DFT results

Ti₅Nb₃CN₇ (space group Cm, monoclinic), Ta-for-Nb substitution (TaNb) (site 2 of 2), 1/6 substitution
functional: HSE
density of states N(E) averaged over approximately E_F ± 0.4 eV: 0.299 states/eV per atom

TiMoS2Se2 (space group P3m1), P substituting for S (next to 3 Ti), 1 in 8
functional: HSE06+D3(BJ)
density of states N(E) averaged over approximately E_F ± 0.4 eV: 0.134 states/eV per atom

PtNiCuAl3 (space group P3m1), neutral Pt vacancy, 36-atom cell
functional: HSE
density of states N(E) averaged over approximately E_F ± 0.4 eV: 0.204 states/eV per atom

Sc₄P₃S (space group Cmmm, orthorhombic)
functional: GGA-PBEsol
density of states N(E) averaged over approximately E_F ± 0.4 eV: 0.235 states/eV per atom
shear modulus (VRH average): 72.45 GPa
E_VRH: 176.9 GPa
ω_max(Γ) of the simulation cell: 349.8 cm⁻¹
ν_VRH: 0.221
aggregate compressional wave velocity V_P: 7.555 km s⁻¹

W (space group Pm3̄n, cubic), Ag on a lattice site (AgW) (14-fold site), doped with 6.25% silver
functional: r²SCAN
density of states N(E) averaged over approximately E_F ± 0.4 eV: 0.478 states/eV per atom

Mg₄La₂IrRh (space group Amm2, orthorhombic)
functional: SCAN+rVV10
density of states N(E) averaged over approximately E_F ± 0.4 eV: 0.615 states/eV per atom

TiMo7 (space group R-3m), neutral Mo-on-Ti antisite, 32-atom cell
functional: GGA-PBEsol
density of states N(E) averaged over approximately E_F ± 0.4 eV: 0.534 states/eV per atom

Mg₄AuCu (space group I422, tetragonal), neutral Au-on-Mg antisite defect (AuMg), 48 atoms/cell
functional: r²SCAN+SOC
density of states N(E) averaged over approximately E_F ± 0.4 eV: 0.339 states/eV per atom

SrPd₂Au₄ (space group I4/mmm, tetragonal)
functional: r²SCAN
density of states N(E) averaged over approximately E_F ± 0.4 eV: 0.335 states/eV per atom

Al₃B₅P₅As₃ (space group P3m1, trigonal), S-for-P substitution (SP) (site 1 of 5), 1/15 substitution
functional: GGA-PBEsol
density of states N(E) averaged over approximately E_F ± 0.4 eV: 0.123 states/eV per atom

Hf₁₅PdN₁₆ (space group Fmm2, orthorhombic)
functional: r²SCAN-L
density of states N(E) averaged over approximately E_F ± 0.4 eV: 0.286 states/eV per atom

Ag12InSn3 (space group P4/mmm), neutral Sn vacancy (site 1 of 2), 32-atom cell
functional: TM
remark: doubtful
density of states N(E) averaged over approximately E_F ± 0.4 eV: 0.332 states/eV per atom

La₂ScZn (space group P4mm, tetragonal), neutral Zn monovacancy (VZn), 32 atoms/cell
functional: GGA-PBEsol
density of states N(E) averaged over approximately E_F ± 0.4 eV: 1.261 states/eV per atom

Fe₆NiGaN₂ (space group Fm3̄m, cubic)
functional: GGA-PBEsol
density of states N(E) averaged over approximately E_F ± 0.4 eV: 1.071 states/eV per atom
spin polarization ratio near the Fermi energy: -17.90 %
highest spin moment of any atom: 1.467 μB

Au2AgCuIn2 (space group P-4m2), neutral Au-on-Ag antisite, 24-atom cell
functional: r²SCAN
density of states N(E) averaged over approximately E_F ± 0.4 eV: 0.361 states/eV per atom

Y₄Pd₃Ge (space group Pmm2, orthorhombic)
functional: r²SCAN
density of states N(E) averaged over approximately E_F ± 0.4 eV: 0.648 states/eV per atom

Mg₂NiIn₈ (space group P4/mmm, tetragonal)
functional: HSE12
density of states N(E) averaged over approximately E_F ± 0.4 eV: 0.330 states/eV per atom

2H-Ag
functional: LDA
density of states N(E) averaged over approximately E_F ± 0.4 eV: 0.287 states/eV per atom

Sr2PdZn3Ga4 (space group C222), Al substituting for Ga (site 2 of 3), 1 in 12
functional: r²SCAN
density of states N(E) averaged over approximately E_F ± 0.4 eV: 0.394 states/eV per atom

Ru₂RhAl₃ (space group P4/mmm, tetragonal), Ag-for-Rh substitution (AgRh), 1/4 substitution
functional: r²SCAN+rVV10
density of states N(E) averaged over approximately E_F ± 0.4 eV: 0.481 states/eV per atom

NbMo₃Se₆Te₂ (space group P3m1, trigonal), neutral Te monovacancy (VTe) (site 2 of 2), 36 atoms/cell
functional: OFR2
density of states N(E) averaged over approximately E_F ± 0.4 eV: 0.282 states/eV per atom

LaSc₃Al₈ (space group Cm, monoclinic), Ti-for-Sc substitution (TiSc) (next to 12 Al, 3 La and 1 Sc), 1/9 substitution
functional: HSE
density of states N(E) averaged over approximately E_F ± 0.4 eV: 0.436 states/eV per atom

La2BiO2 (space group I4/mmm)
functional: rev-vdW-DF2
density of states N(E) averaged over approximately E_F ± 0.4 eV: 0.171 states/eV per atom

Pd₂B (space group Pnnm, orthorhombic), Ge-for-Pd substitution (GePd), 1/16 substitution
functional: HSE
density of states N(E) averaged over approximately E_F ± 0.4 eV: 0.202 states/eV per atom